[r2SCAN meta-GGA] a Zn vacancy near the interface of amorphous HfO2 on amorphous InGaZn4O7, 2.2 Å into the amorphous InGaZn4O7 from interface 1 (remark: one site in one model; a metastable level in HSE06; the glass itself may hold the carrier; the defect moves or rebonds away from this site; includes a wider rearrangement of the stack; a lower state of another sort isn't counted; the same calculation in HSE06 missed its lab check): defect level (+1/0) above EV of a-InGaZn4O7 = 0.54 eV
[TASK] C substituting for O, with H added, near the a-Al2O3/a-InGaZn4O7 interface, depth in a-InGaZn4O7 = 6.6 Å, relative to interface 1 (remark: one site in one model; one charge is only metastable; the glass itself may hold the carrier; the passivant doesn't stay bonded at the defect; includes a wider rearrangement of the stack; an unsure charge correction; its depth differs with its charge; the same calculation in HSE06 missed its lab check): defect level (+5/+4) above EV of a-InGaZn4O7 = 2.75 eV